Computed values

Crystal, Theory, Remark, Result
gas-phase dissociative ionization e⁻ + HfCp2H2 → HfCp2H⁺ + H + 2 e⁻, PBE0-D3(BJ)//ωB97X-D3(BJ), not checked against measurements, 0 K thermochemical limit for the reaction 8.67 eV
conversion of H2O* + O* to 2 OH* on the Al-terminated Al3Ta(110) slab, harmonic transition-state theory on optB88-vdW//rev-vdW-DF2, the same calculation in rev-vdW-DF2 missed its lab check on barriers, "log10 of the forward reaction rate per site in s⁻¹ at unit coverages and 200 °C 11.0; log10 of the forward reaction rate per site in s⁻¹ at unit coverages and 300 °C 11.1; log10 of the forward reaction rate per site in s⁻¹ at unit coverages and 400 °C 11.2; log10(k_rev/s⁻¹) at 300 °C, per site at unit coverages 4.8"